Sc₂Se₃ (scandium(III) selenide) (Immm) by DFT-r2SCAN → lattice constant a 3.831 Å, lattice constant b 5.395 Å, lattice constant c 11.90 Å, density 4.414 g/cm³, mean distance to the nearest neighbour 2.691 Å [measured: Sc2Se3 (Sc2S3 type, orthorhombic, Fddd): density = 4.55 g/cm³ (298 K)]
Mo1 Te4 V1 (P6̄m2) by DFT-HSE06 → calculated band gap 0.47 eV
1T-silicon ditelluride (P3̄m1), -1.2% biaxial strain parallel to (0001) by DFT-r2SCAN (remark: doubtful) → density of states within about 0.2 eV of the Fermi level 0.389 states/eV per atom, mean Fermi velocity 5.625 10⁵ m/s
As4 Be1 Cd1 Si2 (I4̄) by WC → hole mass (harmonic mean over directions) 0.188 m_e
La1 Pd1 Y1 Zn1 (Amm2) by DFT-PBEsol → resistivity at 300 K 81.6 μΩ cm
NbMo2Pt (P42/mmc) by r2SCAN+D3(BJ)-ATM+SOC (remark: doubtful: it includes the strain energy of another functional's geometry) → energy of formation -0.23 eV per atom
Li2 Nb2 S1 Se3 (P3m1), -3% strain applied along the [112̄0] axis by DFT-r2SCAN (remark: without LO-TO splitting) → top optical phonon 422 cm⁻¹
Mg2 Se1 Te1 (P4/mmm) by DFT-PBEsol → lowest optical phonon at the zone centre (negative if imaginary) 39.00 cm⁻¹